According to r2SCAN+rVV10, TmTl(111)/Ag(111) has a work of separation (WoS) of 1.79 J/m², a smallest cross-interface atomic separation of 2.75 Å and a work function of the film minus that of the substrate of -0.229 eV.
At the r2SCAN+rVV10 level, R-3m Ba2PCl(01-12) on P63/mmc MoTe2(0001), fit 2 shows a work of separation (WoS) of 0.366 J/m², a smallest cross-interface atomic separation of 3.57 Å and an interface dipole of -2.21 eV.
At the r2SCAN+rVV10 level, P63/mmc MoSe2(0001) on F-43m GaN(111)A shows a smallest cross-interface atomic separation of 1.79 Å.
According to r2SCAN+rVV10, Ru<sub>2</sub>B<sub>3</sub>(10-12)/CaS(100) (remark: this method failed a lab check: work of separation) has a work of separation (WoS) of 1.25 J/m².
At the r2SCAN+rVV10 level, LaNi<sub>2</sub>(100)/Cu(100), lattice match 2 shows a work of separation (WoS) of 3.15 J/m², a smallest cross-interface atomic separation of 2.47 Å and a work function of the film minus that of the substrate of -1.13 eV.
At the HSE06 + SOC level, the interface of InP<sub>0.8125</sub>As<sub>0.1875</sub> with Al<sub>0.3125</sub>In<sub>0.6875</sub>As (substrate: InP(001)) shows a conduction band step from the first layer to the second layer of 0.0568 eV, a valence band step from the second layer to the first layer of -0.220 eV, a theoretical E<sub>g</sub>(first layer) of 1.17 eV and a theoretical E<sub>g</sub>(second layer) of 1.00 eV.
According to HSE06 + SOC, the interface of Al<sub>0.9375</sub>Ga<sub>0.0625</sub>As<sub>0.5</sub>P<sub>0.5</sub> with Mg<sub>0.9375</sub>Zn<sub>0.0625</sub>S (substrate: Ge(110)) has a valence band step from the second layer to the first layer of 2.07 eV, a theoretical E<sub>g</sub>(first layer) of 2.00 eV and a theoretical E<sub>g</sub>(second layer) of 4.37 eV.
At the r2SCAN+rVV10 level, Hf<sub>5</sub>Al<sub>3</sub>N(10-11)/SrAs(10-10) (remark: this method failed a lab check: work of separation) shows a work of separation (WoS) of 1.96 J/m².
At the r2SCAN+rVV10 level, CaCrO<sub>4</sub>(101)/monoclinic Ga<sub>2</sub>O<sub>3</sub>(100) shows a work of separation (WoS) of 0.707 J/m², a smallest cross-interface atomic separation of 2.06 Å and an interface dipole of -1.18 eV.
At the r2SCAN+rVV10 level, Ta(110)/MgSe(100) (remark: this method failed a lab check: work of separation) shows a work of separation (WoS) of 1.51 J/m².
At the r2SCAN+rVV10 with HSE06 band edges level, R-3 ZnPtF6(01-12) on Pbca HfO2(010) shows a valence band step from the substrate to the film of -0.286 eV and a conduction band step from the substrate to the film of -2.03 eV.
According to HSE06 + SOC, Ge/Hg0.3125Mg0.6875S on Ge(110) (remark: this method failed a lab check: barrier for electrons) has a conduction band step from the first layer to the second layer of -0.232 eV.
According to r2SCAN+rVV10 with HSE06 band edges, a film of Al(111) on trigonal Pr<sub>2</sub>O<sub>3</sub>(0001) (remark: this method failed a lab check: a barrier's change between two metals on one substrate; 4f levels left out) has an n-type SBH of 1.58 eV and a p-type SBH of 3.61 eV.
At the r2SCAN+rVV10 level, TiIr<sub>3</sub>(110)/GeSe(001) shows a smallest cross-interface atomic separation of 2.38 Å and an interface dipole of 0.370 eV.
According to r2SCAN+rVV10, Pbam Ru5Si3(010) on I41/amd YSi2(001) has a work of separation (WoS) of 3.97 J/m², a smallest cross-interface atomic separation of 2.25 Å and a work function of the film minus that of the substrate of 0.164 eV.
According to r2SCAN+rVV10, Nb(110)/Ta<sub>2</sub>O<sub>5</sub>(100) has a smallest cross-interface atomic separation of 2.07 Å and an interface dipole of -0.408 eV.